A neutral O vacancy defect (VO) in Pt3NiO6 in Cmmm, orthorhombic (O-rich) was studied in r2SCAN+U, where its formation energy equals 2.34 eV.

Within DFT (PBEsol), a (001)-oriented SnNbZr surface in I4/mmm, tetragonal is found to have a surface energy of 1.37 J/m2.

Within r2SCAN+U, MnNiMgO4 in P4_122, tetragonal is found to have a shear modulus of 71 GPa and a Young's modulus of 187 GPa.

a (110)-oriented B2 CoTi surface was studied in DFT (r2SCAN) (remark: on (110), nearest to Co and Ti), where its barrier to splitting adsorbed H2O in r2SCAN equals 0.30 eV, its energy of H2O's fragments side by side in r2SCAN equals -2.98 eV and its transition-state energy for splitting H2O in r2SCAN equals -0.576 eV.

WScB4 in Pbam, orthorhombic was studied in DFT (r2SCAN), where its net magnetic moment equals 0.00 μB/atom.

Within r2SCAN+rVV10, Ag2SiSeS2 in Imm2, orthorhombic is found to have a density of 4.83 g/cm³, an energy above competing phases of 60 meV/atom and a cohesive energy of 3.71 eV/atom.

Hg4SiS6 in Cc was studied in hybrid DFT (HSE06), where its formation energy equals -0.38 eV/atom.

Within DFT (r2SCAN), Ga2Pd3Sr in P6/mmm, hexagonal is found to have a net magnetic moment of 0.00 μB/atom.

Within DFT (r2SCAN), BeCu2Pt2 in I4/mmm, tetragonal is found to have a net magnetic moment of 0.00 μB/atom.

An Y substitutional on Zr (YZr) in ZrO2 in Pca2_1, orthorhombic was studied in the study of a defect (r2SCAN, against HSE06's band edges, with one trapped carrier's self-interaction removed), where its defect's formation energy in mid-gap, under the growth that favours it equals -0.02 eV.

a (010)-oriented Sc3As2Se surface in Immm, orthorhombic was studied in r2SCAN+rVV10, where its work function equals 3.44 eV.

Within DFT (r2SCAN), V3BaO8 in P2_1/m, monoclinic is found to have a shear modulus of 33 GPa and a Young's modulus of 87 GPa.

Al2Cu2SeS3 in C2, monoclinic was studied in hybrid DFT (HSE06), where its calculated least direct gap equals 2.86 eV, its calculated band gap with spin-orbit coupling equals 2.85 eV, its density equals 3.80 g/cm³ and its energy above competing phases equals 6 meV/atom.

CrSe2 in P-3m1, trigonal (orbitals: Cr Se) was studied in r2SCAN+rVV10, where its calculated band gap of a free layer equals 0.00 eV.

The (210) surface of La3SnC in Pm-3m was studied in r2SCAN+rVV10, where its work function equals 2.66 eV.

A dilute Cu solute in Ru3Rh5 in Pmm2 was studied in DFT (r2SCAN), where its heat of solution of Cu equals 0.19 eV, its heat of solution of Cu at saturation equals 0.19 eV, its change of volume by one atom of Cu equals -1.6 Å³ and its excess of the heat at saturation over that from the element equals 0.00 eV.

Within DFT (r2SCAN), CaSb2Te4 in R-3m, rhombohedral is found to have an energy of the cheapest swap of two unlike atoms of -0.05 eV.

Within DFT (PBEsol), B1 CrC is found to have a largest atomic moment of 0.75 μB, a magnetisation of 0.00 T, a size of the spin polarisation at Fermi level of 0.00 % and a lead of parallel spins over the best other order of -10 meV per magnetic atom.

Hg8Mg7SrO16 in C2/m, monoclinic was studied in B3LYP, where its net magnetic moment equals 0.00 μB/atom.

Within hybrid DFT (HSE06), V8InMg7O16 in P-1, triclinic is found to have a calculated band gap of 1.08 eV.

RuIn31Te16S32 in Cm, monoclinic was studied in r2SCAN+rVV10, where its calculated band gap equals 0.85 eV.

Within r2SCAN+U, Mn3Li4OF11 in P1, triclinic is found to have a shear modulus of 25 GPa and a Young's modulus of 64 GPa.

Within DFT (r2SCAN), the (21-30) surface of Ca2Pd4As3 in P-62m is found to have a surface energy of 0.92 J/m2.

Ag2MgSiTe4 in I-4 was studied in r2SCAN+rVV10, where its volume equals 30.7 Å³/atom.